Simulation summary

r2SCAN meta-GGA predicts that a Hg(Ga) center (5-fold site) in La-Zn-Ga-Al compound La2ZnGa3Al4 in P-4m2, #115 (1 out of 12) has an average DOS within approximately ±0.4 eV of the Fermi level of 0.361 states/eV per atom.
r2SCAN meta-GGA predicts that a Mo(V) center (next to 1 Rh and 13 V) in V-Rh compound V7Rh in I4/mmm, #139 (1 out of 28) has an average DOS within approximately ±0.4 eV of the Fermi level of 0.921 states/eV per atom.
r2SCAN meta-GGA predicts that the Au-Ag-Sn compound AuAg12Sn3 in Amm2, #38 has an average DOS within approximately ±0.4 eV of the Fermi level of 0.277 states/eV per atom.
r2SCAN-L gives GeSi15 in R3, #146 (remark: doubtful) an average DOS within approximately ±0.4 eV of the Fermi level of 0.103 states/eV per atom.
GGA-PBEsol gives a neutral In vacancy in InAlNSb in P3m1 (36-atom cell) an average DOS within approximately ±0.4 eV of the Fermi level of 0.202 states/eV per atom.
GGA-PBEsol predicts that In3Al2As5 in C2/m has an average DOS within approximately ±0.4 eV of the Fermi level of 0.451 states/eV per atom.
GGA-PBEsol gives a neutral Mg vacancy (next to 3 In, 7 Mg and 3 Zn) in Mg3ZnIn in C2/m (30-atom cell) an average DOS within approximately ±0.4 eV of the Fermi level of 0.383 states/eV per atom.
GGA-PBEsol gives an In(Si) center in Cu2GeLaSi in I4mm, #107 (1 out of 5) an average DOS within approximately ±0.4 eV of the Fermi level of 0.318 states/eV per atom.
optB88-vdW predicts that a Ga(Pd) center in TiPdSi2 (titanium palladium silicide) in P4/mmm, #123 (25% Ga doping) has an average DOS within approximately ±0.4 eV of the Fermi level of 0.500 states/eV per atom.
r2SCAN meta-GGA gives the Nb-V-Mo-Cr compound Nb4V3MoCr16 in P-43m, #215 an average DOS within approximately ±0.4 eV of the Fermi level of 1.133 states/eV per atom and an enthalpy of mixing ΔH_mix from the F-43m end members NbVCr4 and NbMoCr4 of -0.145 meV/atom.
GGA-PBEsol gives a neutral Y-on-In antisite in Y3PtAu2In3 in P31m (27-atom cell) an average DOS within approximately ±0.4 eV of the Fermi level of 0.531 states/eV per atom.
r2SCAN+SOC predicts that a Pt(Ru) center in Zr-Ru-Zn compound Zr2RuZn in P4/mmm, #123 (1 out of 8) has an average DOS within approximately ±0.4 eV of the Fermi level of 0.559 states/eV per atom.
DFT-LDA predicts that a Sb(S) center (next to 5 Cd and 1 Sn) in Cd3SnS4 (cadmium tin sulfide) in P4/mmm, #123 (1 out of 16) has an average DOS within approximately ±0.4 eV of the Fermi level of 0.156 states/eV per atom.
GGA-PBEsol predicts that the Mn-Fe-Co compound MnFe5Co2 in I4/mmm, #139 has an average DOS within approximately ±0.4 eV of the Fermi level of 0.995 states/eV per atom, a spin polarisation near the Fermi level of 22.63 % and a largest local spin magnetic moment μ_spin of 2.426 μ_B.
r2SCAN+SOC predicts that a Vac(Ca)^{×} center in BaCaN4 (barium calcium nitride) in C2, #5 (24-atom simulation cell) has an average DOS within approximately ±0.4 eV of the Fermi level of 0.460 states/eV per atom.
GGA-PBEsol predicts that the Co-Cu-Sn compound CoCuSn2 in P-6m2, #187 has an average DOS within approximately ±0.4 eV of the Fermi level of 0.717 states/eV per atom.